First-principles data

vdW-DF-C09 gives orthorhombic lanthanum trialuminide (LaAl$_{3}$) (space group Pmmn, No. 59) a density of states within about 0.2 eV of the Fermi level of 0.353 states/eV per atom.
LDA gives fluorite-type cobalt disilicide (biaxially strained by -1% in the (111) plane) a density of states within about 0.2 eV of the Fermi level of 0.333 states/eV per atom, a mean Fermi velocity of 7.594 10⁵ m/s, a Drude plasma energy (mean over directions) of 6.604 eV, a Drude plasma energy (in the basal plane) of 6.636 eV, a Drude plasma energy (along c) of 6.539 eV and a resistivity times mean free path, ρλ (mean over directions) of 9.069 10⁻¹⁶ Ω m². In experiments on unstrained CoSi2 (Fm-3m), the plasma energy is 5.8 eV (optical).
TM predicts that tetragonal MgAlIn$_{2}$ (space group I$\bar{4}$m2, No. 119) (biaxially strained by +3% in the (001) plane, cell otherwise fixed) has a density of states within about 0.2 eV of the Fermi level of 0.416 states/eV per atom, a mean Fermi velocity of 12.04 10⁵ m/s and a mean in-plane stress, positive in tension of 3.168 GPa.
HSE06 gives orthorhombic HfW$_{3}$B$_{4}$ (space group Pmm2, No. 25) a density of states within about 0.2 eV of the Fermi level of 0.265 states/eV per atom.
HSE06 predicts that trigonal Y$_{3}$As$_{2}$Bi (space group P$\bar{3}$m1, No. 164) (biaxially strained by +1.6% in the (0001) plane, cell otherwise fixed) has a density of states within about 0.2 eV of the Fermi level of 0.121 states/eV per atom, an energy relative to the unstrained cell of 6.573 meV/atom and a mean in-plane stress, positive in tension of 2.420 GPa.
r²SCAN+rVV10 predicts that orthorhombic V$_{2}$NiSi$_{2}$ (space group Immm, No. 71) (same cell size and shape as Nb$_{2}$NiSi$_{2}$) has a density of states within about 0.2 eV of the Fermi level of 0.516 states/eV per atom.
HSEsol gives cubic TiV$_{4}$W (space group F$\bar{4}$3m, No. 216) (biaxially strained by -1% in the (001) plane) a density of states within about 0.2 eV of the Fermi level of 1.130 states/eV per atom, an energy relative to the unstrained cell of 1.293 meV/atom and a mean in-plane stress, positive in tension of -2.426 GPa.
PBEsol gives tetragonal WPtAu (space group I4mm, No. 107) (same cell size and shape as WPtNi) a density of states within about 0.2 eV of the Fermi level of 0.446 states/eV per atom, a mean Fermi velocity of 6.470 10⁵ m/s, a Drude plasma energy (mean over directions) of 6.670 eV, a Drude plasma energy (in the basal plane) of 7.172 eV, a resistivity times mean free path, ρλ (mean over directions) of 8.471 10⁻¹⁶ Ω m² and a resistivity times mean free path, ρλ (in the basal plane) of 7.460 10⁻¹⁶ Ω m².
vdW-DF gives Cu3Au-type Pt$_{3}$In a density of states within about 0.2 eV of the Fermi level of 0.879 states/eV per atom and a mean Fermi velocity of 3.596 10⁵ m/s.
PBEsol gives trigonal WTiC (space group P$\bar{3}$m1, No. 164) (same cell size and shape as WMoC) a density of states within about 0.2 eV of the Fermi level of 0.580 states/eV per atom, a Drude plasma energy (mean over directions) of 3.451 eV, a Drude plasma energy (in the basal plane) of 3.834 eV, a Drude plasma energy (along c) of 2.515 eV, a resistivity times mean free path, ρλ (mean over directions) of 12.95 10⁻¹⁶ Ω m² and a resistivity times mean free path, ρλ (in the basal plane) of 10.79 10⁻¹⁶ Ω m².
BLYP gives Co2FeZn (space group P4/mmm) a density of states within about 0.2 eV of the Fermi level of 0.979 states/eV per atom, a mean Fermi velocity of 2.136 10⁵ m/s, a spin polarisation near the Fermi level of -58.56 % and a largest spin moment on one atom of 2.734 μB.
HISS gives orthorhombic MnFeB$_{2}$ (space group Amm2, No. 38) (biaxially strained by +1.5% in the (001) plane) a density of states within about 0.2 eV of the Fermi level of 0.206 states/eV per atom, a spin polarisation near the Fermi level of 14.73 %, a largest spin moment on one atom of 3.466 μB, an energy relative to the unstrained cell of 3.603 meV/atom and a mean in-plane stress, positive in tension of 4.595 GPa.
LDA gives tetragonal RhPdZnGe (space group P4mm, No. 99) a density of states within about 0.2 eV of the Fermi level of 0.492 states/eV per atom and a mean Fermi velocity of 3.951 10⁵ m/s.
r2SCAN gives Mo5Ru (space group P4/mmm) a density of states within about 0.2 eV of the Fermi level of 0.987 states/eV per atom, a Drude plasma energy (mean over directions) of 5.426 eV, a Drude plasma energy (in the basal plane) of 5.640 eV, a Drude plasma energy (along c) of 4.971 eV, a resistivity times mean free path, ρλ (mean over directions) of 7.759 10⁻¹⁶ Ω m² and a resistivity times mean free path, ρλ (in the basal plane) of 6.816 10⁻¹⁶ Ω m².
optB86b-vdW predicts that tetragonal YNi$_{2}$Al (space group P4/mmm, No. 123) has a density of states within about 0.2 eV of the Fermi level of 0.603 states/eV per atom and a mean Fermi velocity of 4.616 10⁵ m/s.
SOGGA predicts that Pt2Te (space group P63/mmc) has a density of states within about 0.2 eV of the Fermi level of 0.454 states/eV per atom.
LDA predicts that hexagonal LuIr (space group P6$_{3}$/mmc, No. 194) (+2.4% [0001] uniaxial strain, lateral dimensions fixed) has a density of states within about 0.2 eV of the Fermi level of 0.959 states/eV per atom and a mean Fermi velocity of 3.318 10⁵ m/s.
r2SCAN predicts that orthorhombic ordered Ba$_{0.5}$Ca$_{0.5}$Au$_{2}$Si$_{2}$ (space group Cmmm, No. 65) has a density of states within about 0.2 eV of the Fermi level of 0.329 states/eV per atom.
HSE06 gives orthorhombic HfNi$_{4}$Ga (space group Cmmm, No. 65) a density of states within about 0.2 eV of the Fermi level of 0.476 states/eV per atom.
HSE06 gives monoclinic V$_{4}$Ir (space group C2/m, No. 12) a density of states within about 0.2 eV of the Fermi level of 0.425 states/eV per atom.
v2-sregTM gives tetragonal Sr$_{2}$CuO$_{4}$ (space group I4/mmm, No. 139) a density of states within about 0.2 eV of the Fermi level of 0.460 states/eV per atom.
r2SCAN gives tetragonal AlLaRu$_{2}$Ge$_{2}$ (space group P4mm, No. 99) a density of states within about 0.2 eV of the Fermi level of 0.544 states/eV per atom, a Drude plasma energy (mean over directions) of 3.155 eV, a Drude plasma energy (in the basal plane) of 2.729 eV, a Drude plasma energy (along c) of 3.870 eV, a resistivity times mean free path, ρλ (mean over directions) of 18.93 10⁻¹⁶ Ω m² and a resistivity times mean free path, ρλ (in the basal plane) of 24.61 10⁻¹⁶ Ω m².
PBEsol gives orthorhombic MoZn$_{5}$ (space group Cmmm, No. 65) a density of states within about 0.2 eV of the Fermi level of 0.361 states/eV per atom, a shear modulus (Hill average) of 66.09 GPa, a Young's modulus (Hill average) of 169.9 GPa, a Poisson's ratio (Hill average) of 0.285, a longitudinal speed of sound in a polycrystal of 5.098 km/s and a transverse speed of sound in a polycrystal of 2.796 km/s.
HISS predicts that tetragonal LaPt$_{2}$Mg$_{2}$ (space group P4/mmm, No. 123) has a density of states within about 0.2 eV of the Fermi level of 0.406 states/eV per atom.
r2SCAN gives tetragonal BaSr$_{4}$Ca (space group P4/mmm, No. 123) a density of states within about 0.2 eV of the Fermi level of 1.264 states/eV per atom, a shear modulus (Hill average) of 5.52 GPa, a Young's modulus (Hill average) of 14.28 GPa, an elastic constant C11 of 13.94 GPa, an elastic constant C12 of 12.61 GPa and an elastic constant C13 of 8.88 GPa.
LDA predicts that Ta4GaSiN2 (space group P-6m2) has a density of states within about 0.2 eV of the Fermi level of 0.385 states/eV per atom.
rMS-RPBEl predicts that trigonal Pt$_{3}$CuAl$_{2}$ (space group P3m1, No. 156) has a density of states within about 0.2 eV of the Fermi level of 0.485 states/eV per atom.
r²SCAN+rVV10 gives tetragonal BaMg$_{2}$PtSi (space group I4mm, No. 107) a density of states within about 0.2 eV of the Fermi level of 0.400 states/eV per atom.
LAK gives Pt4Sb (space group I4/m) a density of states within about 0.2 eV of the Fermi level of 0.684 states/eV per atom.
r²SCAN-L predicts that monoclinic Zr$_{2}$VCN (space group C2, No. 5) has a density of states within about 0.2 eV of the Fermi level of 0.462 states/eV per atom.
optB86b-vdW gives tetragonal niobium tetrafluoride (NbF$_{4}$) (space group I4/mmm, No. 139) a density of states within about 0.2 eV of the Fermi level of 0.675 states/eV per atom.
r2SCAN predicts that TaWMo4 (space group Cmmm) (-2% biaxial strain in the (010) plane) has a density of states within about 0.2 eV of the Fermi level of 0.444 states/eV per atom, an energy relative to the unstrained cell of 22.10 meV/atom and a mean in-plane stress, positive in tension of -11.46 GPa.